{"formula": "CsAgYCl5", "sg": "C2/c, no. 15", "xc": "r²SCAN+rVV10", "Cs-site Vzz [×10²¹ V/m²]": -5.78, "Cs-site field-gradient asymmetry parameter": 0.93, "Cs quadrupolar coupling magnitude [MHz]": 0.479, "highest ν_NQR(Cs) [MHz]": 0.093, "Ag-site Vzz [×10²¹ V/m²]": 4.79, "Ag-site field-gradient asymmetry parameter": 0.83}